DFT results

Pd8SbTe2 in C2/m, (100) slab, 14.2-Å-thick slab by PET-OMat-S (machine-learned potential) → surface energy γ 0.4 J/m²
AsIrSb in P21/c, (001) slab, 14.7-Å-thick slab by DFT (PBEsol) → surface energy γ 1.3 J/m²
As2Mg2Sr in P-3m1, (10-11) slab, 16.9-Å-thick slab by HISS (remark: doubtful: it includes the strain energy of another functional's geometry) → surface energy γ 0.5 J/m²
Al3Co2Ti in P4/mmm, (110) slab, 9.9-Å-thick slab by DFT (PBEsol) → surface energy γ 2.2 J/m²
SrPt2SnAs in P21/m, (100) surface, 9.1 Å film by r2SCAN meta-GGA → surface energy γ 0.7 J/m²
Mg2Sn2GeO8 in C2/m, (100) surface, 5.0 Å film by r2SCAN meta-GGA → surface energy γ 0.7 J/m²
Pb6S5 in C2/m, (110) slab, 11.8-Å-thick slab by DFT (PBEsol) → surface energy γ 0.3 J/m²
CoAu8 in I4/mmm, (100) surface, 17.4 Å film by DFT (PBEsol) (remark: not the ground state; doubtful) → surface energy γ 1.3 J/m²
SrAgBi in R-3m, (11-20) surface, 7.5 Å film by DFT (PBEsol) → surface energy γ 0.6 J/m²
Li4SeO5 in C2/c, (001) surface, 3.9 Å film by DFT (PBEsol) → surface energy γ 0.7 J/m²
BaS3Sc2 in P-3m1, (11-20) slab, 5.7-Å-thick slab by r2SCAN meta-GGA → surface energy γ 0.8 J/m²
AgCu5 in Cmmm, (010) slab, 16.4-Å-thick slab by r2SCAN meta-GGA → surface energy γ 1.8 J/m²
BMg2 in P-3m1, (11-20) slab, 9.4-Å-thick slab by HSE06 hybrid DFT (remark: doubtful: it includes the strain energy of another functional's geometry) → surface energy γ 1.2 J/m²
Cd4HgSeTe4 in Imm2, (100) slab, 6.8-Å-thick slab by HSE06 hybrid DFT → surface energy γ 0.2 J/m²
Al3CuLa3Pd2 in P-62m, (10-10) slab, 12.5-Å-thick slab by r2SCAN+SOC (remark: doubtful: it includes the strain energy of another functional's geometry) → surface energy γ 1.1 J/m²
Co2Pt3 in I4/mmm, (110) slab, 3.8-Å-thick slab by HSE12s (remark: doubtful: it includes the strain energy of another functional's geometry) → surface energy γ 2.0 J/m²
Ca4NSn2 in I41/amd, (001) slab, 7.2-Å-thick slab by DFT-LDA (remark: doubtful: it includes the strain energy of another functional's geometry) → surface energy γ 0.7 J/m²
Mg2PbS3 in P-3m1, (11-20) slab, 7.6-Å-thick slab by PET-OMat-S (machine-learned potential) → surface energy γ 0.5 J/m²
Al5CoNi2Ru2 in P4mm, (110) slab, 6.2-Å-thick slab by HSEsol (remark: doubtful: it includes the strain energy of another functional's geometry) → surface energy γ 2.4 J/m²
AgGaSc2 in P4/mmm, (110) slab, 9.3-Å-thick slab by DFT (PBEsol) → surface energy γ 1.3 J/m²
C2GeHf4Si in P-6m2, (11-20) slab, 8.1-Å-thick slab by rMS-RPBEl (remark: doubtful: it includes the strain energy of another functional's geometry) → surface energy γ 2.2 J/m²
AlCCr2 in R-3m, (11-20) slab, 8.4-Å-thick slab by HSE12s (remark: doubtful: it includes the strain energy of another functional's geometry) → surface energy γ 1.4 J/m²
HfS3SeSn in Imm2, (110) slab, 10.4-Å-thick slab by r2SCAN meta-GGA → surface energy γ 0.4 J/m²
Ni2Ti2Zn3 in R-3m, (0001) slab, 12.4-Å-thick slab by HSE06 hybrid DFT (remark: doubtful: it includes the strain energy of another functional's geometry) → surface energy γ 1.3 J/m²